First-principles data

Compound  Symmetry  System  Method  Remark  Formation enthalpy [eV]
Ga<sub>5</sub>Ag<sub>2</sub>Mg  Pbam  neutral vacancy on the silver sublattice (V<sub>Ag</sub>), 32-site supercell, all Δμ = 0 relative to the elemental phases  mBEEF  doubtful: it includes the strain energy of another functional's geometry  0.0